Simulation summary

AM05 gives SrGaSi [P-6m2] a basal-plane ρλ of 15.68 10⁻¹⁶ Ω m² and a ρλ along the c-axis of 30.13 10⁻¹⁶ Ω m².

DFT-PBEsol predicts that MgSr₂Ba [P4mm, No. 99] (at the lattice parameters of BaSr₂Zn) has a basal-plane ρλ of 23.20 10⁻¹⁶ Ω m² and a ρλ along the c-axis of 34.56 10⁻¹⁶ Ω m².

DFT-r2SCAN gives ZnZrSc₂ [P4mm, No. 99] a basal-plane ρλ of 17.30 10⁻¹⁶ Ω m² and a ρλ along the c-axis of 31.45 10⁻¹⁶ Ω m².

DFT-r2SCAN gives tantalum arsenide [R3m, No. 160] a basal-plane ρλ of 15.60 10⁻¹⁶ Ω m² and a ρλ along the c-axis of 37.76 10⁻¹⁶ Ω m².

DFT-r2SCAN predicts that Ag₂ZnPt [P4mm, No. 99] (at the lattice parameters of PtAuAg₂) has a basal-plane ρλ of 9.875 10⁻¹⁶ Ω m² and a ρλ along the c-axis of 11.26 10⁻¹⁶ Ω m².

DFT-PBEsol predicts that AuSc₂O₂ [I4/mmm, No. 139] has a basal-plane ρλ of 13.84 10⁻¹⁶ Ω m², a ρλ along the c-axis of 1028 10⁻¹⁶ Ω m², a Poisson's ratio (Voigt–Reuss–Hill average) of 0.314, a polycrystalline longitudinal sound velocity of 4.905 km/s, a shear sound speed (polycrystalline) of 2.552 km/s and a Debye temperature ΘD from the average sound velocity of 350.1 K.

DFT-PBEsol gives CuRh3 [P4/mmm] (on the lattice of IrRh3) a basal-plane ρλ of 5.488 10⁻¹⁶ Ω m² and a ρλ along the c-axis of 7.917 10⁻¹⁶ Ω m².

DFT-r2SCAN predicts that GaMoW [I4mm, No. 107] (at the lattice parameters of TaMoGa) has a basal-plane ρλ of 10.04 10⁻¹⁶ Ω m² and a ρλ along the c-axis of 7.371 10⁻¹⁶ Ω m².

DFT-r2SCAN gives NbTaTi [P3m1, No. 156] a basal-plane ρλ of 8.070 10⁻¹⁶ Ω m² and a ρλ along the c-axis of 5.678 10⁻¹⁶ Ω m².

DFT-r2SCAN gives BaScAu2 [P4/mmm] a basal-plane ρλ of 12.43 10⁻¹⁶ Ω m² and a ρλ along the c-axis of 10.63 10⁻¹⁶ Ω m².

DFT-PBEsol gives YAgCa₂ [P4mm, No. 99] (at the lattice parameters of Ca₂MgY) a basal-plane ρλ of 24.28 10⁻¹⁶ Ω m².

DFT-r2SCAN predicts that Cu₂AgMg [I4/mmm, No. 139] has a basal-plane ρλ of 8.125 10⁻¹⁶ Ω m² and a ρλ along the c-axis of 7.624 10⁻¹⁶ Ω m².

DFT-r2SCAN predicts that YNiP2 [I-4m2] has a basal-plane ρλ of 17.20 10⁻¹⁶ Ω m² and a ρλ along the c-axis of 13.90 10⁻¹⁶ Ω m².

DFT-PBEsol gives Zr₄SiSn [I422, No. 97] a basal-plane ρλ of 26.99 10⁻¹⁶ Ω m², a ρλ along the c-axis of 14.49 10⁻¹⁶ Ω m², a Poisson's ratio (Voigt–Reuss–Hill average) of 0.229, a polycrystalline longitudinal sound velocity of 5.794 km/s, a shear sound speed (polycrystalline) of 3.436 km/s and a Debye temperature ΘD from the average sound velocity of 413.6 K.

DFT-r2SCAN gives BaAuGe [P-6m2] a basal-plane ρλ of 12.85 10⁻¹⁶ Ω m² and a ρλ along the c-axis of 53.44 10⁻¹⁶ Ω m².

DFT-PBEsol predicts that Mg2RuGa3 [R-3m] has a basal-plane ρλ of 14.75 10⁻¹⁶ Ω m², a ρλ along the c-axis of 18.86 10⁻¹⁶ Ω m², a Poisson's ratio (Voigt–Reuss–Hill average) of 0.251, a polycrystalline longitudinal sound velocity of 5.507 km/s, a shear sound speed (polycrystalline) of 3.176 km/s and a Debye temperature ΘD from the average sound velocity of 414.2 K.

DFT-PBEsol gives GaAu₂CdBa [I4̄m2, No. 119] a basal-plane ρλ of 12.18 10⁻¹⁶ Ω m², a ρλ along the c-axis of 23.39 10⁻¹⁶ Ω m², a Poisson's ratio (Voigt–Reuss–Hill average) of 0.397, a polycrystalline longitudinal sound velocity of 2.938 km/s, a shear sound speed (polycrystalline) of 1.212 km/s and a Debye temperature ΘD from the average sound velocity of 141.9 K.

DFT-PBEsol gives LuRuSn [P4/nmm] a basal-plane ρλ of 14.76 10⁻¹⁶ Ω m², a ρλ along the c-axis of 23.16 10⁻¹⁶ Ω m² and a Poisson's ratio (Voigt–Reuss–Hill average) of 0.348.

DFT-r2SCAN predicts that CuPdTiHf [P4mm, No. 99] has a basal-plane ρλ of 12.36 10⁻¹⁶ Ω m² and a ρλ along the c-axis of 14.55 10⁻¹⁶ Ω m².

DFT-r2SCAN predicts that RuTi₂Nb [P4/mmm, No. 123] has a basal-plane ρλ of 7.079 10⁻¹⁶ Ω m² and a ρλ along the c-axis of 20.59 10⁻¹⁶ Ω m².

DFT-PBEsol gives MoWC [P3̄m1, No. 164] a basal-plane ρλ of 8.929 10⁻¹⁶ Ω m², a ρλ along the c-axis of 9.039 10⁻¹⁶ Ω m², a Poisson's ratio (Voigt–Reuss–Hill average) of 0.280, a polycrystalline longitudinal sound velocity of 6.308 km/s, a shear sound speed (polycrystalline) of 3.488 km/s and a Debye temperature ΘD from the average sound velocity of 501.0 K.

DFT-PBEsol predicts that SrTaIr2Al [I-4m2] has a basal-plane ρλ of 15.75 10⁻¹⁶ Ω m², a ρλ along the c-axis of 17.86 10⁻¹⁶ Ω m², a Poisson's ratio (Voigt–Reuss–Hill average) of 0.368, a polycrystalline longitudinal sound velocity of 4.088 km/s, a shear sound speed (polycrystalline) of 1.869 km/s and a Debye temperature ΘD from the average sound velocity of 232.2 K.

r²SCAN+D4 predicts that fcc gold (uniaxial [111] strain of +1.5%, laterally clamped) has a basal-plane ρλ of 8.460 10⁻¹⁶ Ω m², a ρλ along the c-axis of 8.539 10⁻¹⁶ Ω m², an E_strained − E_unstrained of 1.586 meV atom⁻¹ and a uniaxial stress (tension positive) of 2.268 GPa.

DFT-PBEsol gives GaZr₂ [I4/mmm, No. 139] a basal-plane ρλ of 9.625 10⁻¹⁶ Ω m² and a ρλ along the c-axis of 16.64 10⁻¹⁶ Ω m².

DFT-r2SCAN predicts that SnCuTi₂ [P4/mmm, No. 123] has a basal-plane ρλ of 8.555 10⁻¹⁶ Ω m² and a ρλ along the c-axis of 14.30 10⁻¹⁶ Ω m².

DFT-PBEsol gives Cu₂MoTi₃ [P3̄m1, No. 164] a basal-plane ρλ of 10.09 10⁻¹⁶ Ω m², a ρλ along the c-axis of 9.856 10⁻¹⁶ Ω m², a Poisson's ratio (Voigt–Reuss–Hill average) of 0.384, a polycrystalline longitudinal sound velocity of 5.475 km/s, a shear sound speed (polycrystalline) of 2.378 km/s and a Debye temperature ΘD from the average sound velocity of 328.9 K.

DFT-r2SCAN gives PdNbS₂ [P6̄m2, No. 187] a basal-plane ρλ of 16.67 10⁻¹⁶ Ω m² and a ρλ along the c-axis of 23.19 10⁻¹⁶ Ω m².

DFT-PBEsol predicts that full-Heusler SnPd₂Sc (+3% axial strain in the [001] direction) has a basal-plane ρλ of 14.65 10⁻¹⁶ Ω m², a ρλ along the c-axis of 13.66 10⁻¹⁶ Ω m², an E_strained − E_unstrained of 1.626 meV atom⁻¹ and a uniaxial stress (tension positive) of 1.008 GPa.

DFT-PBEsol gives AlRhW₂ [I4/mmm, No. 139] (at the lattice parameters of W₂RhCo) a basal-plane ρλ of 7.399 10⁻¹⁶ Ω m² and a ρλ along the c-axis of 15.82 10⁻¹⁶ Ω m².

DFT-r2SCAN predicts that CaZnGa2 [R-3m] has a basal-plane ρλ of 14.02 10⁻¹⁶ Ω m² and a ρλ along the c-axis of 17.73 10⁻¹⁶ Ω m².

DFT-r2SCAN gives TiCu2Ge [P4/mmm] a basal-plane ρλ of 11.33 10⁻¹⁶ Ω m² and a ρλ along the c-axis of 14.27 10⁻¹⁶ Ω m².

r²SCAN+D3(BJ) gives cubic zirconium mononitride (-1.5% isotropic strain within the (111) plane) a basal-plane ρλ of 6.864 10⁻¹⁶ Ω m², a ρλ along the c-axis of 6.743 10⁻¹⁶ Ω m², an E_strained − E_unstrained of 7.580 meV atom⁻¹ and a mean in-plane stress σ∥ (positive = tensile) of -6.978 GPa.